Calculated properties

| crystal | functional | result |
|---|---|---|
| tetragonal calcium tungstate | DFT (r2SCAN) | lattice thermal conductivity in its best direction at 300 K by the Boltzmann equation in r2SCAN 2.92 W/(m K); rise in the lattice thermal conductivity in r2SCAN at 300 K with one isotope of each element 0.36 % |
| matlockite-type bismuth oxybromide | r²SCAN+rVV10 | lattice thermal conductivity in its best direction at 300 K by the Boltzmann equation in r2SCAN 4.90 W/(m K) |